Task: estimate the DFT-r2SCAN result for monoclinic Am2(CN2)Cl2 in C2/m.
Answer: average Bader volume of Am 22.8 Å^3, average Bader volume of C 6.4 Å^3, average Bader volume of N 16.0 Å^3 and average Bader volume of Cl 29.4 Å^3

Task: estimate the DFT-HSE06 result for Li2CuPuCl8 in P-1.
Answer: calculated electronic band gap 2.34 eV

Q: What does DFT-r2SCAN give for La2Ir4CuGe3 in P-4m2?
A: The bulk elastic modulus is 161 GPa.

Q: What does r2SCAN+U give for triclinic Ca5Y3Mn3Ti5O24 in P1?
A: The E_VBM − E_VBM(opposite spin) is 1.91 eV and the opposite-spin CBM relative to the overall CBM is 0.48 eV.